1. InAs (F-43m) with Mg replacing 3.12% of the In atoms (5.6×10²⁰ cm⁻³), without spin-orbit coupling, r2SCAN+rVV10 cell size and shape kept as before doping, periodically spaced neutral dopants: HSE06 on r2SCAN geometries (remark: this method missed its lab check) calculated energy gap change of the dopant-free host with an equal number of holes in a homogeneous neutralizing background -0.008 eV, shift of the absorption edge to higher energy in the dopant-free host with the same number of holes in jellium 0.382 eV, hole effective mass from the plasma frequency (undoped host in jellium, same p) 0.449 mₑ, unscreened plasma energy of the undoped host at the same hole concentration with a jellium background 1.31 eV
2. two-layer ZrSe2 with antiparallel alignment and atomic planes ordered AbC AcB from bottom to top, vertical pressure Pz = 8 GPa, site labels in bottom-up order, uppercase anions: rev-vdW-DF2 (remark: not checked against measurements) valence band edge Ev relative to the vacuum above the top surface -5.688 eV, conduction band edge Ec relative to the vacuum level on the upper side -5.286 eV
3. 5-atom Ti cluster on bare TiN(111), ending in Ti, before reaction with the surface: RPBE (remark: the same calculation in r2SCAN+rVV10 missed its lab check; the slab's magnetism may be an artefact) energy of the heaped or upright form less the flat-lying form 1.39 eV
4. intermediate of the gas-phase ligand exchange NbCl5 + Al(N(CH3)2)3 → Nb(N(CH3)2)Cl4 + Al(N(CH3)2)2Cl, on the singlet surface, new bonds made with the old ones still present: ωB97X-D3(BJ) ΔS(298 K, 1 bar) relative to separated reactants -195.1 J/(mol K), sum of Hirshfeld charges on the atoms of the first reactant 0.08 e
5. gas-phase ligand exchange Al(CH3CH(CH3)O)(CH3)2 + AlH3 → AlH(CH3)2 + AlH2(CH3CH(CH3)O): PBE0-D3(BJ)//ωB97X-D3(BJ) (remark: not checked against measurements) heat of reaction ΔH at 298 K 2.8 kJ/mol
6. amorphous InZnO_x (In/Zn = 1/1), O atom (neighbours Zn at 1.93 Å (which has 3 O), In at 2.06 Å (5 O), Zn at 2.08 Å (4 O); 2.64 Å from the defect) at an O vacancy (charge +1; the missing O was bonded to 3 In and 1 Zn; nearest metals Zn at 1.8 Å, In at 2.1 Å, In at 2.1 Å, In at 2.9 Å and In at 3.1 Å): LAK on r2SCAN geometries (remark: a learned potential made the glass; it may ionize in a larger cell; this form is never the stable one in HSE06) s-channel spin population in the atom's projector augmented-wave sphere 0.004 electrons, α minus β p-electron population in the atom's PAW sphere 0.072 electrons
7. coincidence interface of NiAl(110) with O-terminated α-quartz SiO2(0001), 15:8 surface unit cells, twist angle 30°, in-plane strain in SiO2 of 2.9% and 0.8%: RPBE (remark: not checked against measurements; an idealized interface; a lower structure may exist; the partner has distorted; the bare oxygen-rich face may have a lower form) energy per unit area to cleave the NiAl just behind its interfacial layer 2.67 J/m2
8. the aqueous cleavage of the Ga-O bond of GaF2(H2O)-OGa(OH)2(H2O) (a cluster model of Ga2O3) by HF2⁻, 3 further explicit waters, etchant at 1 mol/L, a path on which the metal first binds the new group: ωB97M-V/SMD//B3LYP-D4 (remark: this method missed its lab check; the metal has fewer neighbors than in many solids, so may react far more easily than its film; the metal may hold too few waters; ωB97M-V's barriers on metals are below measured ones; forms with a further bridge, which can be much lower, were left out) ΔG‡ at 25 °C (maximum rise in G from the reactants or any prior minimum) 34.1 kJ/mol, log₁₀(k_TST/s⁻¹) per bond (25 °C, [etchant] = 1 M) 6.8
9. clean InP(001)-(2×4) in the mixed-dimer model, neutral Bi atom on P's site, surface cell area 2.77 nm²: ωB97M-V//r2SCAN+rVV10 (remark: r2SCAN+rVV10 missed its lab check) segregation energy from the seventh atomic layer to the top atomic layer (negative if favourable) -1.22 eV, segregation energy from the seventh atomic layer to the third atomic layer (negative if favourable) -0.60 eV, segregation energy from the seventh atomic layer to the fifth atomic layer (negative if favourable) -0.17 eV
10. bare monoclinic HfO2(-111), surface Hf atom (bonded to 6 O, and to Cl of the adsorbate; 1.2 Å below the adsorbate-free surface's top heavy atom; one of 5 alike) beside reacted Si2Cl6 (split into Cl4Si2 (on Hf and O) and 2 × Cl (on Hf)), coverage 0.76 per nm²: r2SCAN ΔSCF on r2SCAN+rVV10 geometries (remark: its lab check passed, but had no case like this; its calibration, in a metal, may not carry over; other products may be lower; less sure for a transition metal in a compound) Hf 4f7/2 binding energy (referenced to the vacuum level of the adsorbate-free surface, calibrated to one measured line) 21.71 eV
11. a-InGaZnO4 (low density, 4.75 g/cc), nearest metal to an H on metal at an O vacancy holding one H (charge -1; with two electrons trapped on metals): HSE06 on r2SCAN geometries (remark: such values missed their lab check, which had only other elements; a learned potential made the glass; some sites may ionize in a larger cell; some sites aren't minima in HSE06; most sites are probably less stable than at charge +1) site-averaged magnitude of C_Q for ¹¹⁵In (4 sites with In in that position) 251 MHz, smallest ¹¹⁵In NMR quadrupolar coupling magnitude C_Q among 4 sites where the atom in question is indium 89 MHz, maximum magnitude of the ¹¹⁵In quadrupolar coupling constant C_Q over 4 In sites 436 MHz, standard deviation (1σ) of the magnitude of the ¹¹⁵In quadrupolar coupling constant C_Q over 4 In sites 164 MHz
12. hexagonal cobalt in P63/mmc, no. 194, randomly placed P atoms on Co sites, 12.0 per 100 host sites, ferromagnetic initial configuration: PBEsol typical P–P nearest-neighbor distance 2.90 angstrom, typical distance d(P–Co) to the closest Co atom 2.23 angstrom, typical Co–Co nearest-neighbor distance 2.39 angstrom
13. gas-phase reaction e + Cu(OAc)2 → Cu(OAc) + OAc⁺ + 2e with rearrangement of the cation: PBE0-D3(BJ)//ωB97X-D3(BJ) (remark: not checked against measurements) thermodynamic energy threshold E_thr at 0 K 11.48 eV
14. coincidence interface of IrAl(110) with O-terminated α-quartz SiO2(0001), 10:6 surface unit cells, twist angle 0°, in-plane strain in SiO2 of 1.4% and -0.6%: r²SCAN (remark: this method missed its lab check; an idealized interface; a lower structure may exist; the partner has distorted; the bare oxygen-rich face may have a lower form) interfacial adhesion energy 5.23 J/m2, work of separation for cleavage at the interface, each surface retaining its interfacial atoms 6.38 J/m2
15. hydroxylated α-cristobalite SiO2(101) (single silanols, 4.9 OH/nm²), band of the symmetric N-C stretch of CH3 bonded to N (mixed with the rock of CH3 bonded to N; 2 modes per cell) at the reacting site before the step O-Hf(C5H5)(NMe2)2* → O-HfH(C5H5)(NMe2)* + MeN=CH2 (earlier: HfCp(NMe2)3 binds at O-H and loses NMe2 as HNMe2), 1.6 nm² supercell: r2SCAN+rVV10 (remark: not checked against measurements) infrared band strength per cell for out-of-plane polarisation 11 km/mol
16. first-order saddle point along the gas-phase silylation pathway from Ga(CH3)3 + Si2H6 to Ga(SiH3)(CH3)2 + SiH3CH3, reaction path with spin multiplicity 1: ωB97X-D3(BJ) length of the developing silicon–carbon bond 2.22 angstrom, Mayer bond order of the forming Si-C bond 0.58
17. wurtzite AlN in P63mc, interstitial W, neutral, 1e20 defects/cm³: PBEsol (partly with r2SCAN force constants) + T-matrix and Boltzmann transport (remark: the same calculation in r2SCAN missed its lab check; from a small supercell, whose images affect the defect strongly) κL (⊥ c, 300 K) 72.7 W/m-K, κph(300 K) along c 78.7 W/m-K
18. zinc oxide, complex formed by a substitutional copper impurity at the zinc site and a substitutional nitrogen impurity at the oxygen site (CuZn–NO), charge +2, spin 1, about Cs symmetry, nucleus: Cu with 2 O at 1.85 Å and 1 N at 1.87 Å, part of the defect, 1.87 Å from the atom with the most spin: DD-PBE0 on HSE06 geometries atomic spin population (Voronoi partitioning) 0.541 electrons
19. SiH3SiH2SiH2* → SiH2SiH2* + SiH3* on hex. MoSi2(10-11) (Si-term.): r2SCAN+rVV10//rev-vdW-DF2 (remark: the same calculation in rev-vdW-DF2 missed its lab check; a bond is so stretched that an adsorbate may be little more than its pieces; only an estimate, as no saddle converged; further bonds break past the saddle) activation barrier relative to the adsorbed reactant 0.86 eV
20. M-phase (P21/c) ZrO2 (010) film with 4 layers of metal ions and vacuum on both sides, adsorbate-free: r2SCAN on r2SCAN+rVV10 geometries (remark: not checked against measurements; the film left that phase as it relaxed, and what it became depends on the search) surface excess energy per unit area relative to the parent crystal, averaged over both sides 1.180 J/m2, energy with respect to the bulk monoclinic (P21/c) phase 493.5 meV per cation, magnitude of the vacuum potential step across the slab 0.00 eV
21. the gas-phase dissociation RhF6 → RhF5 + F: B2GP-PLYP-D3(BJ)//ωB97X-D3(BJ) (remark: not checked against measurements) bond dissociation energy D_0 2.17 eV
22. protonolysis reaction Pt(CH2CHCH2)2(g) + HCOOH(g) → Pt(CH2CHCH2)(HCOO)(g) + CH3CHCH2(g): ωB97X-D3(BJ) entropy of reaction at 298 K and 1 bar 17.9 J/(mol K), zero-point energy correction to the reaction enthalpy -1.2 kJ/mol
23. isolated neutral F–Ba diatomic system, state: lowest found, energy reference: free atoms: scalar-relativistic Hartree-Fock (remark: not checked against measurements) V(r = 1.1 Å) 45.49 eV, V(r = 1.2 Å) 26.86 eV, V(r = 1.3 Å) 15.53 eV, V(r = 1.4 Å) 8.431 eV, V(r = 1.5 Å) 3.815 eV, V(r = 1.6 Å) 0.726 eV
24. bare W(110), reaction Hf(NMe2)4 → C8H23HfN4* + H* (by C-H scission; Hf(NMe2)4 = tetrakis(dimethylamido)hafnium) at a full inhibitor layer of hexafluoroacetylacetone (enol) (bound by Hhfac → C5HO2F6* + ½ H2; 2.0 per nm²), less one molecule per cell,, 1.48 nm² cell, gas at 10 Pa: transition-state theory on rev-vdW-DF2//r2SCAN+rVV10 (remark: not checked against measurements; with estimated vibrations) Ea(from adsorbed state, 250 °C) in the Arrhenius rate law 0.54 eV, log10 k_fwd (k_fwd in s⁻¹, adsorbed reactant) at 250 °C 7.9, log10 of the rate constant of the reverse reaction in s⁻¹ at 250 °C -3.2, log10 of the reaction probability at 250 °C -3.7